formula & symmetry & system & theory & remark & result \\
\hline
substitutional Cl at the O site in a-InGaZnO with In:Ga:Zn = 3:2:1 & - & O site originally coordinated by Ga (1.82 Å), Zn (1.88 Å) and In (2.14 Å) & DD-PBE0 & a learned potential made the glass; not checked against measurements; one site in one model & (+/-) defect level below the bottom of the conduction band -0.64 eV \\
phosphosilicate glass with one P to eight Si (modelled as Si32P4O74) & - & reaction P-O + HCl → P-Cl + H-O of one molecule with one P-O bond, at one 1.56 Å bond picked as typical, with the attacked P bonded to 4 O, and the leaving O to 1 P and 1 Si at an angle of 144° to the bond & PBE0-D3(BJ) on r2SCAN+rVV10 geometries & the same calculation in r2SCAN+rVV10 missed its lab check on reaction energies; the glass is a bond-switching model & energy of the product minus that of the free molecule plus the empty glass 0.60 eV \\
the gas-phase dissociation SnMeBr2 → SnMeBr + Br & - & - & r2SCAN-D4//ωB97X-D3(BJ) & not checked against measurements & dissociation energy at 0 K 2.22 eV \\
amorphous In-Ga-Zn-O (In:Ga:Zn = 4:2:3) & - & Ga atom (bonded to 4 O; 3.09 Å from the defect) at an O vacancy (charge 0; the missing O was bonded to 3 In and 1 Zn; nearest metals Zn at 1.8 Å, In at 2.1 Å, In at 2.6 Å, In at 2.7 Å and Ga at 3.1 Å) & r2SCAN meta-GGA & such values missed their lab check; a learned potential made the glass & ⁷¹Ga quadrupole coupling constant (C_Q) 21.5 MHz; EFG tensor asymmetry 0.37 \\
tetragonal HfO2:Si (P42/nmc, Si at 6.25% of cations) & - & in-plane lattice fixed to the polar phase's (111) plane at +1% biaxial strain, most stable orientation of this phase, one Hf30Si2O64 special quasirandom structure & r2SCAN meta-GGA & not checked against measurements; the tetragonal cell is distorted, and is tetragonal only on average & smallest pseudocubic lattice constant 5.015 angstrom; intermediate edge length of the pseudocubic cell 5.109 angstrom; long-axis lattice parameter of the pseudocubic cell 5.207 angstrom \\
ZrO2:Gd (18.8 cat%) in the monoclinic P21/c phase with compensating V_O on 4.69% of sites & - & fully relaxed, single Zr26Gd6O61 SQS & HSE06 hybrid DFT & not checked against measurements; 4f levels left out & theoretical band gap (counting any defect levels) 5.3 eV \\
gas-phase dissociation ZnMe(OAc)⁺ → ZnMe⁺ + OAc & - & - & ωB97M-V//ωB97X-D3(BJ) & not checked against measurements & fragmentation energy at 0 K 2.25 eV \\
wurtzite AlN & P6_3mc, No. 186 & N-site Se, +1 charge state, excluding phonon scattering by free carriers, isotropic average & PBEsol (partly with r2SCAN force constants) + T-matrix and Boltzmann transport & the same calculation in r2SCAN missed its lab check on dopants that give free carriers; the defect's scattering is probably a little low & critical defect concentration for a 10% drop in κL at 300 K 2.8e+18 cm^-3; critical defect concentration for a 50% drop in κL at 300 K 5e+19 cm^-3 \\
amorphous TiO2 with 4.1 OH/nm² & - & reaction C5H7O2* + H2 → Hacac + H* at a full inhibitor layer of acetylacetone (enol) (bound by Hacac + OH* → C5H7O2* + H2O; 2.0 per nm²), A = 1.46 nm², P = 10 Pa & transition-state theory on ωB97M-V//r2SCAN+rVV10 & r2SCAN+rVV10 missed its lab check on layers' densities and losses; one patch of a glass that a learned potential made & activation energy for reaction out of the adsorbed state from the Arrhenius equation at 250 °C 1.81 eV; log10[k(250 °C)/s⁻¹] for the adsorbed precursor state reacting -6.1; common logarithm of the rate coefficient for the reverse process (per second) at 250 °C 12.2; Arrhenius desorption energy E_des of the gaseous product, T = 250 °C 0.55 eV; base-10 logarithm of the product desorption rate constant in s⁻¹ at 250 °C 12.9; log10 of the reactive uptake coefficient at 250 °C -18.9 \\
amorphous In-Ga-Zn oxide (In:Ga:Zn = 5:1:6) & - & H atom (of a hydroxyl; nearest O at 0.984 and 1.99 Å; its O has Ga at 2.05 Å (which has 5 O), Zn at 2.12 Å (5 O), In at 2.22 Å (5 O)) at interstitial H (charge +1; as a hydroxyl; nearest metals Zn at 2.6 Å, Ga at 2.7 Å, Zn at 2.8 Å, Zn at 2.8 Å and In at 2.9 Å) & LAK on r2SCAN geometries & such values missed their lab check, which had only other elements; a learned potential made the glass & C_Q(²H) 0.241 MHz; EFG tensor asymmetry 0.03 \\
the reaction Ni(CH3N(CH3)CH2C(CH3)O)(dmap)* → Ni(dmap)* + CH3N(CH3)CH2C(CH3)O* on Si-terminated NiSi2(111) & - & dmap: 1-dimethylamino-2-propoxide & r2SCAN+rVV10//rev-vdW-DF2 & this method puts whole depositions too far uphill & energy change of the surface reaction, each species adsorbed on its own -1.32 eV \\
gaseous IrF2Cl2 & - & name: dichlorodifluoroiridium & ωB97M-V//ωB97X-D3(BJ) & - & multiplicity of the most stable spin state 4 \\
amorphous In-Ga-Zn-O (In:Ga:Zn = 1:2:1) & - & O atom (bonded to 1 In and 2 Ga; 3.61 Å from the defect) at interstitial H (charge +1; as a hydroxyl; nearest metals Ga at 2.4 Å, Zn at 2.7 Å, In at 2.7 Å, Ga at 2.8 Å and In at 3.0 Å) & r2SCAN meta-GGA & not checked against measurements; a learned potential made the glass; without the cell's charged background, about 0.2 eV higher per unit of positive charge; with the core hole its sign may differ & O 1s XPS binding energy shift (initial-state approximation) referenced to the mean of all O sites in the defect-free film 0.59 eV; defect-induced initial-state shift in the O 1s binding energy of the same atom 0.21 eV \\
clean (110) surface of tungsten & - & MoOCl4 adsorbed on a full inhibitor layer of butanethiol (bound by BuSH → C4H9* + S* + ½ H2; 2.7 per nm²), less one molecule per cell,, 1.48 nm² periodic slab model & transition-state theory on r2SCAN+rVV10 & not checked against measurements; with estimated vibrations & Arrhenius activation energy of molecular desorption at 400 °C 4.94 eV; log10 of the pre-exponential factor for molecular desorption in s⁻¹ at 400 °C 18.0; log10 of the first-order rate constant for molecular desorption in s⁻¹ at 250 °C -29.7; log10 of the first-order rate constant for molecular desorption in s⁻¹ at 400 °C -19.0; log10 of the first-order rate constant for molecular desorption in s⁻¹ at 550 °C -12.3 \\
missing O atom near the interface of amorphous HfO2 with amorphous In3GaZn2O8 & - & 2.9 Å from interface 1 in a-In3GaZn2O8, coordinated by 2 Ga and 2 In, EF at the a-In3GaZn2O8 VBM, chemical potential referenced to O2 molecules & HSE06 hybrid DFT & one site in one model; includes a wider rearrangement of the stack; not converged with the cell's size; a lower structure may be missing; not checked against measurements & formation energy, charge state +2 -1.66 eV \\
isolated neutral Li–Si atom pair & - & lowest-lying state found, classical elastic scattering, repulsive part of the interaction, vs. relative kinetic energy & scalar-relativistic CCSD(T) & not checked against measurements & transport cross section at 100 eV 1.36 Å²; transport cross section at 300 eV 0.650 Å²; transport cross section at 1000 eV 0.219 Å²; transport cross section at 3000 eV 0.0659 Å² \\